We ran PET-OMat-S (machine-learned potential) on the neptunium selenide Np₂Se₅ in #137 and found that its formation energy is -0.98 eV/atom.
When CuAu-ordered InGaP2 in P-4m2 (+1.2% biaxial strain in the (001) plane) is calculated with PBEsol, the calculated band-gap energy is 0.86 eV. Experimentally, unstrained InGaP2 (phase not stated) has a band gap of 1.8 eV.
When Hf2GaSi2 in Immm is calculated with PET-OMat-S (machine-learned potential), the average volume per atom is 17.2 Å³/atom.
We ran WC on Mg₈SeTe₇ in #42 (-0.75% biaxial strain in the (100) plane) and found that its calculated direct band gap is 2.388 eV.
We ran PBEsol on CsGeH in P21/m and found that its calculated direct band gap is 0.861 eV.
When the tantalum cobalt aluminum arsenide Ta₂Co₂AlAs in #122 is calculated with SevenNet-0 (machine-learned potential) (remark: without LO-TO splitting), the highest phonon wavenumber at q = 0 (without LO–TO splitting) is 272 cm⁻¹.
When SrCa₃Ag₄ intermetallic in #156 is calculated with BLYP (remark: doubtful: it includes the strain energy of another functional's geometry), the formation energy is -0.30 eV/atom.
We ran HSE06 on Y₂CS in #166 (remark: doubtful: it includes the strain energy of another functional's geometry) and found that its formation energy is -1.50 eV/atom.
When Mg2HgZnS4 in Cm (+1.5% biaxial strain in the (010) plane) is calculated with PBEsol, the strong-absorption onset (α = 10 μm⁻¹) is 2.611 eV, the R(589 nm) is 21.98 %, the index of refraction at 589 nm is 2.725, the 589 nm extinction coefficient is 0.308, the index of refraction at 193 nm is 2.172 and the 193 nm extinction coefficient is 1.568.
We ran HSEsol on Ti₂Ag₃ intermetallic in #139 and found that its net magnetization is 0.45 Bohr magnetons per atom.
We ran HSE06 on the lead tin hafnium oxide Pb₂SnHf₃O₉ in #65 (on the lattice of Pb2SnTi3O9) and found that its calculated band-gap energy is 3.01 eV.
We ran HSE03 on BaSrPbF6 in Imm2 and found that its calculated direct band gap is 6.513 eV.
When VSeS in #6 is calculated with BEEF-vdW, the calculated band-gap energy is 0.00 eV.
When the cesium potassium rubidium selenide Cs₃KRb₂Se₆ in #44 is calculated with r2SCAN (remark: doubtful: it includes the strain energy of another functional's geometry), the formation energy is -1.10 eV/atom.
When Mn2Au10AlIn in I4/mmm (spins ferromagnetic) is calculated with PBEsol, the lattice constant a is 5.763 Å, the c is 15.25 Å, the ρ_calc is 14.56 g/cm³ and the average nearest-neighbor distance ⟨d_NN⟩ is 2.741 Å.
We ran r2SCAN on Fe3Al2Ga in P-3m1 (remark: doubtful) and found that its softest optical mode frequency at q = 0 (negative if unstable) is 78.05 cm⁻¹.
When TiSHCl in #160 is calculated with TASK, the calculated direct band gap is 1.841 eV.
We ran HSEsol on orthorhombic BeSiN2 in Pna21 (-0.75% biaxial strain in the (001) plane) and found that its calculated direct band gap is 6.529 eV.
We ran PBEsol on CsSiH in #11 and found that its harmonic average of the effective mass of holes over crystal directions is 0.791 m₀, its Hill-averaged shear modulus G_H is 6.98 GPa, its E_VRH is 18.06 GPa, its ν_H is 0.295 and its longitudinal sound speed in the polycrystalline material is 2.613 km s⁻¹.
When an atomically thin sheet of tin telluride SnTe is calculated with r2SCAN, the electron affinity is 3.32 eV.
We ran PBEsol on IrTl₂PO₈ in #65 and found that its net magnetization is 0.10 Bohr magnetons per atom.
When Co₂CuAl₄ intermetallic in #12 is calculated with PET-OMat-S (machine-learned potential) (remark: without LO-TO splitting), the highest phonon wavenumber at q = 0 (without LO–TO splitting) is 352 cm⁻¹.
We ran PET-OMat-S (machine-learned potential) on LaLiCu₂Ni₂ intermetallic in #164 and found that its softest optical mode frequency at q = 0 (negative if unstable) is 76.58 cm⁻¹.
We ran PET-OMat-S (machine-learned potential) on Ir₂Co₅Ni₃ intermetallic in #156 and found that its average volume per atom is 11.9 Å³/atom.